At the rev-vdW-DF2 level, the reaction MoO2Br2* → MoO2Br* + Br* on Mo(321) precovered with 12.6 NH per nm² (1.11 nm² cell) (remark: this method missed its lab check on clean surfaces' barriers) shows an apparent activation energy relative to the gas-phase reactant of -3.50 eV. According to optB88-vdW//rev-vdW-DF2, the reaction HI* → H* + I* on Rh(111) precovered with 1.9 acac per nm² (1.57 nm² cell, acac: acetylacetonate) (remark: the same calculation in rev-vdW-DF2 missed its lab check on clean surfaces' barriers; any barrier to entering the layer is left out; the saddle is mainly another motion than the bond's breaking) has an apparent activation energy relative to the gas-phase reactant of -0.65 eV. According to optB88-vdW//rev-vdW-DF2, the dissociation of adsorbed CH3CH2I into adsorbed CH2CH2I and H on Ru(0001) with 1.3 preadsorbed ethylbenzene molecules per nm² (1.59 nm² cell, PhEt: ethylbenzene) (remark: the same calculation in rev-vdW-DF2 missed its lab check on clean surfaces' barriers; any barrier to entering the layer is left out; a reactant or product has no intact minimum; further bonds break past the saddle) has an apparent activation energy relative to the gas-phase reactant of -1.09 eV. At the optB88-vdW//rev-vdW-DF2 level, the reaction Ir(C2H4)2(acac)* → Ir(C2H4)(acac)* + C2H4* on Ir(111) precovered with 7.4 O per nm² (1.61 nm² cell, acac: acetylacetonate) (remark: the same calculation in rev-vdW-DF2 missed its lab check on clean surfaces' barriers; any barrier to entering the layer is left out) shows an apparent activation energy relative to the gas-phase reactant of -0.66 eV.